Calculated properties

Formula & Space group & System & Theory & Remark & Result & experiment \\
\hline
ZrTeSe4 & C2/m & +1.5% biaxial strain in the (100) plane & PET-OMat-S+D3(BJ) (machine-learned potential) & - & E$_{strain}$ 3.758 meV/atom; mean biaxial stress (tension positive) 1.524 GPa & - \\
RbIn3I4 & Cmmm & - & AM05 & without LO-TO splitting & top zone-centre optical mode 83 cm^-1 & - \\
hexagonal delafossite YCuO$_{2}$ & - & (10-10) biaxial strain, ε = -2.4% & DFT (LDA) & - & calculated energy gap 2.56 eV & unstrained YCuO2 (phase not stated): optical gap 3.5 eV \\
KCd2F5 & Immm & - & DFT-HSE06 & - & calculated lowest direct bandgap 5.757 eV & - \\